Calculated properties

When Au$_2$O$_3$ [Fdd2] is calculated with r2SCAN, the high-frequency relative permittivity is 7.95, the lattice contribution to the static dielectric constant is 1.19, the index of refraction (n) is 2.82, the birefringence is 0.720, the reflectance in the transparent region below the gap is 0.227 and the electronic polarizability is 11.0 Å³ per formula unit.